Simulation summary

tetragonal MnLaSiN [P4/nmm], -3.6% uniaxial strain along [001] | r²SCAN (remark: doubtful) | mean atomic volume 16 Å³/atom
anatase titanium(IV) oxide [I4_1/amd], -1% uniaxial strain along [100] | GFN1-xTB (tight binding) | strain energy per atom 0.311 meV atom⁻¹ | uniaxial stress σ (positive in tension) -0.901 GPa